| crystal | symmetry | system | experimental value | theory | computed band gap [eV] |
|---|---|---|---|---|---|
| InGaS$_{2}$ | - | two-dimensional structure | - | PBE+D4 | 2.12 |
| diamond cubic silicon | #227 | - | band gap = 1.17 eV (0 K) | GW (G₀W₀@PBE) | 1.10 |
| (110) WGeSi surface | #107 | thickness t = 7.0 Å | - | r²SCAN+D3(BJ)-ATM | 0.00 |
| Nb$_{2}$W$_{2}$S$_{5}$Te$_{3}$ | #8 | - | - | r²SCAN+D3(BJ) | 0.00 |